thallium carbodiimide (P-1, No. 2) was studied in r²SCAN+rVV10, where its average volume per atom equals 19.6 Å³ per atom.
lutetium oxychloride (P4/nmm, No. 129) was studied in optB86b-vdW, where its calculated band gap equals 4.99 eV.
BaMg4GeSb2 (R-3m) was studied in DFT-r2SCAN, where its formation energy equals -0.72 eV/atom.
SnIF (P4/nmm, No. 129) was studied in DFT-r2SCAN, where its average volume per atom equals 26.7 Å³ per atom.